hydroxylated (0001) surface of wurtzite ZnO with 5.6 bridging OH groups per nm², surface Zn atom (bonded to 3 O, and to F of the adsorbate; 1.4 Å below the adsorbate-free surface's top heavy atom) beside reacted ClF3 (split into ClF2 (on O and Zn) and F (on Zn)), surface coverage 0.92 nm⁻²
functional: r2SCAN+rVV10
remark: the slab has an unscreened polarization field; other products may be lower
shortest Zn-O bond distance: 1.93 angstrom
longest Zn–O bond length: 1.97 angstrom
length of the Zn-F bond to the adsorbed species: 2.05 angstrom